Ge dangling bond back-bonded to three Ge atoms near the SiO2/Ge(001) interface, 0.7 Å into the Ge from interface 1, total charge 0, reaction: Ge• + HF → Ge-F + H
functional: r²SCAN+rVV10
remark: one path at one site in one model; the released atom ends up bonded, not free; an end point may not be fully relaxed; not checked against measurements
relative energy of the initial state (zero: separated neutral dangling bond and HF gas molecule): -0.41 eV
ETS − E(DB⁰) − E(HF, gas): 1.35 eV
final-state energy relative to the isolated neutral dangling bond and gas-phase HF: 0.17 eV
reaction energy from isolated reactants to isolated products: 1.22 eV

gas-phase reaction W2Br10 → 2 WBr5
functional: r²SCAN+rVV10//PBE0-D3(BJ)
remark: not checked against measurements; spin-orbit coupling is treated only roughly; a ground state's spin is unsure
enthalpy of dissociation at 298 K: 59.7 kJ mol⁻¹

vacancy-compensated Cr-doped Pca2₁ Hf0.5Zr0.5O2, Cr on 6.25% of cation sites and vacancies on 1.56% of O sites, fully relaxed, one Hf15Zr15Cr2O63 SQS, lowest unconstrained polarization switching pathway found for 32 f.u.
functional: r²SCAN+rVV10
remark: not checked against measurements; the saddle is unconfirmed
polarization switching barrier: 40.1 meV per formula unit

gas-phase reaction e + TaCl2Br3 → TaCl2Br2 + Br⁺ + 2e
functional: PBE0-D3(BJ)//ωB97X-D3(BJ)
remark: not checked against measurements
minimum energy thermochemically required for the reaction at 0 K: 14.68 eV

H-transfer step from adsorbed CH3C(CH)NH2 to the Rh(111) surface, CH3C(CH)NH2* → CH3C(C)NH2* + H*
functional: r²SCAN+rVV10//rev-vdW-DF2
remark: the same calculation in rev-vdW-DF2 missed its lab check; the slab's lower magnetic state isn't used
activation barrier relative to the adsorbed reactant: 0.39 eV

reaction Ru(CO)4(PH3)(g) + e⁻ → Ru(CO)4⁺(g) + PH3(g) + 2e⁻
functional: r²SCAN-D4//ωB97X-D3(BJ)
remark: not checked against measurements
minimum energy thermochemically required for the reaction at 0 K: 8.97 eV

amorphous In-Ga-Zn oxide (In:Ga:Zn = 5:1:6), O atom (neighbours Ga at 1.89 Å (which has 3 O), Zn at 1.99 Å (4 O), Zn at 2.02 Å (4 O), Zn at 2.11 Å (4 O); 3.04 Å from the defect) at an O vacancy (charge +1; the missing O was bonded to 1 In, 1 Ga and 1 Zn; nearest metals Ga at 1.8 Å, Zn at 2.1 Å, In at 2.4 Å, Zn at 3.3 Å and Zn at 3.8 Å)
functional: LAK on r²SCAN geometries
remark: not checked against measurements; a learned potential made the glass; it may ionize in a larger cell; this form is never the stable one in HSE06
¹⁷O isotropic hyperfine coupling constant: -69.2 MHz
smallest-magnitude principal component of the oxygen-17 hyperfine interaction: -57.6 MHz
¹⁷O HFC tensor principal value of intermediate magnitude: -58.0 MHz
largest-magnitude principal value of the ¹⁷O hyperfine tensor: -92.0 MHz

amorphous 1:2:1 indium-gallium-zinc oxide, O atom (neighbours Zn at 1.97 Å (which has 4 O), In at 2.15 Å (4 O), In at 2.23 Å (6 O), Ga at 2.28 Å (5 O); 2.28 Å from the defect) at an O vacancy (charge +1; the missing O was bonded to 1 In and 2 Zn; nearest metals Zn at 1.8 Å, In at 1.8 Å, Zn at 1.9 Å, Ga at 3.5 Å and Ga at 3.7 Å)
functional: LAK on r²SCAN geometries
remark: a learned potential made the glass; this form is never the stable one in HSE06
local s spin magnetization inside the PAW sphere: 0.010 electrons
np↑ − np↓ within the atomic PAW sphere: 0.086 electrons

free pair of neutral niobium and ruthenium atoms, spin-polarized (unrestricted), lowest state found
functional: scalar-relativistic r²SCAN
twice the total spin projection (2S_z) at 0.3 Å: 3
twice the total spin projection (2S_z) at 0.35 Å: 1
twice the total spin projection (2S_z) at 0.45 Å: 3
twice the total spin projection (2S_z) at 0.5 Å: 3
twice the total spin projection (2S_z) at 0.6 Å: 3
twice the total spin projection (2S_z) at 0.7 Å: 3

bare Ru(0001), reaction [C6H17N2Si]* + HfCl4 → Cl* + [C6H17N2Si]HfCl3* at a full inhibitor layer of bis(dimethylamino)dimethylsilane (bound by SiMe2(NMe2)2 → SiC6H17N2* + ½ H2; 1.9 per nm²), 1.57 nm² cell, gas at 10 Pa
functional: transition-state theory on r²SCAN+rVV10
remark: not checked against measurements; from a constrained structure, not a true saddle; the constraint may raise the top; with estimated vibrations
log10 of the pre-exponential factor for the reaction from the adsorbed state in s⁻¹ at 250 °C: 13.1
log10 k_fwd (k_fwd in s⁻¹, adsorbed reactant) at 250 °C: 2.1

anosovite-type Ta3N5, substitutional Ru impurity at the Ta site, occupying 8f with 6 N neighbours at an average 2.09 Å
functional: HSE
300 K emission peak width (FWHM) for capture of a VBM hole by the -1 charge state: 0.47 eV

the gas-phase ligand exchange SiBr4 + Si2H6 → SiHBr3 + SiH3SiH2Br
functional: transition-state theory with Eckart tunneling on ωB97M-V//ωB97X-D3(BJ)
remark: not checked against measurements
log10 of the high-pressure-limit rate constant (cm³ molecule⁻¹ s⁻¹) at 100 °C: -38.9
log10 of the high-pressure-limit rate constant (cm³ molecule⁻¹ s⁻¹) at 200 °C: -33.6
log10 of the high-pressure-limit rate constant (cm³ molecule⁻¹ s⁻¹) at 300 °C: -30.2
log10 of the high-pressure-limit rate constant (cm³ molecule⁻¹ s⁻¹) at 400 °C: -27.8